{"compound": "NiRuCoSi6", "space_group": "P3m1", "method": "hybrid DFT (HSE06)", "DOS within ~0.2 eV of E_F [states/eV per atom]": 0.254}
{"compound": "ZrTa4", "space_group": "I4/m", "method": "LAK", "DOS within ~0.2 eV of E_F [states/eV per atom]": 1.254}
{"compound": "GaCu6", "space_group": "R-3m", "method": "DFT (r2SCAN)", "DOS within ~0.2 eV of E_F [states/eV per atom]": 0.296}
{"compound": "Sn2HfS2Te2Se2", "space_group": "C2/m", "system": "in the unit cell of TiSn2S2Te2Se2", "method": "r2SCAN+D3(BJ)", "DOS within ~0.2 eV of E_F [states/eV per atom]": 0.278}
{"compound": "CrVTi3N5", "space_group": "R3m", "system": "-1% biaxial strain parallel to (0001)", "method": "DFT (r2SCAN)", "DOS within ~0.2 eV of E_F [states/eV per atom]": 0.451, "spin polarization near the Fermi level [%]": 11.14, "maximum site-projected spin moment [μ_B]": 2.395}
{"compound": "CaIrO3", "space_group": "P6322", "method": "DFT (r2SCAN)", "DOS within ~0.2 eV of E_F [states/eV per atom]": 0.546}
{"compound": "EuSe2", "space_group": "P4/nmm", "method": "WC", "DOS within ~0.2 eV of E_F [states/eV per atom]": 1.601, "spin polarization near the Fermi level [%]": 88.68, "maximum site-projected spin moment [μ_B]": 6.481}
{"compound": "Pt5Ni", "space_group": "Cmmm", "method": "DFT (LDA)", "DOS within ~0.2 eV of E_F [states/eV per atom]": 1.746, "spin polarization near the Fermi level [%]": -25.90, "maximum site-projected spin moment [μ_B]": 0.626}
{"compound": "CoOs4Hf5", "space_group": "P4/mmm", "system": "+1.5% biaxial strain parallel to (001)", "method": "DFT (r2SCAN)", "DOS within ~0.2 eV of E_F [states/eV per atom]": 0.297}
{"compound": "MAX-phase GaNb2C", "system": "uniaxial strain ε = +0.8% along [11-20]", "method": "hybrid DFT (HSE06)", "DOS within ~0.2 eV of E_F [states/eV per atom]": 0.347, "E_strained − E_unstrained [meV per atom]": 0.916, "applied uniaxial stress (σ > 0 for tension) [GPa]": 2.037}
{"compound": "Bi3S4", "space_group": "R-3m", "system": "-0.8% biaxial strain parallel to (0001)", "method": "vdW-DF-cx", "DOS within ~0.2 eV of E_F [states/eV per atom]": 0.337}
{"compound": "rhombohedral As", "system": "uniaxial strain ε = +3% along [11-20]", "method": "HSE06+D3(BJ)", "remark": "doubtful: the k-mesh, or the interpolation on it, may be too coarse", "DOS within ~0.2 eV of E_F [states/eV per atom]": 0.042}
{"compound": "W4AuGeC2", "space_group": "P-6m2", "method": "hybrid DFT (HSE06)", "DOS within ~0.2 eV of E_F [states/eV per atom]": 0.410, "Hill shear modulus [GPa]": 92.85, "Hill Young's modulus E_H [GPa]": 249.1, "stiffness matrix element C11 [GPa]": 384.5, "stiffness matrix element C12 [GPa]": 164.7, "stiffness matrix element C13 [GPa]": 224.1}
{"compound": "Pd4Sr2As3Sb", "space_group": "P-4m2", "method": "hybrid DFT (HSE06)", "DOS within ~0.2 eV of E_F [states/eV per atom]": 0.406}
{"compound": "CoTa2", "space_group": "I4/mcm", "method": "DFT (r2SCAN)", "DOS within ~0.2 eV of E_F [states/eV per atom]": 0.836, "Hill shear modulus [GPa]": 81.75, "Hill Young's modulus E_H [GPa]": 219.9, "stiffness matrix element C11 [GPa]": 359.6, "stiffness matrix element C12 [GPa]": 203.4, "stiffness matrix element C13 [GPa]": 149.7}
{"compound": "TaS2", "system": "sheet", "method": "DFT (r2SCAN)", "DOS within ~0.2 eV of E_F [states/eV per atom]": 0.531}
{"compound": "La4Ag3Au", "space_group": "P4/mmm", "system": "at 2 GPa", "method": "LAK", "DOS within ~0.2 eV of E_F [states/eV per atom]": 0.944}
{"compound": "In2Pb2S3Po2", "space_group": "P-3m1", "method": "DFT (LDA)", "DOS within ~0.2 eV of E_F [states/eV per atom]": 0.129}
{"compound": "Nb9Ta", "space_group": "P4/mmm", "system": "-1% biaxial strain parallel to (001)", "method": "DFT (r2SCAN)", "remark": "doubtful: the k-mesh, or the interpolation on it, may be too coarse", "DOS within ~0.2 eV of E_F [states/eV per atom]": 1.469}
{"compound": "Hf2Ta3Bi4", "space_group": "Cm", "system": "on the lattice of Hf2Ta3Sb4", "method": "DFT (r2SCAN)", "DOS within ~0.2 eV of E_F [states/eV per atom]": 0.542}
{"compound": "Hf5Te4", "space_group": "I4/m", "system": "+1% equibiaxial strain in (001), other strain components zero", "method": "BLYP", "DOS within ~0.2 eV of E_F [states/eV per atom]": 0.579}
{"compound": "PbIr2Ca2", "space_group": "Immm", "system": "in the unit cell of Ca2Ir2Al", "method": "OFR2", "DOS within ~0.2 eV of E_F [states/eV per atom]": 0.430}
{"compound": "Mn2PtPdNi2", "space_group": "P4/mmm", "method": "MGGAC", "DOS within ~0.2 eV of E_F [states/eV per atom]": 0.493, "spin polarization near the Fermi level [%]": -39.30, "maximum site-projected spin moment [μ_B]": 3.924}
{"compound": "Al5Rh2Ta", "space_group": "I4/mmm", "method": "DFT (PBEsol)", "DOS within ~0.2 eV of E_F [states/eV per atom]": 0.172, "Hill shear modulus [GPa]": 97.16, "Hill Young's modulus E_H [GPa]": 242.4, "stiffness matrix element C11 [GPa]": 277.4, "stiffness matrix element C12 [GPa]": 97.78, "stiffness matrix element C13 [GPa]": 110.5}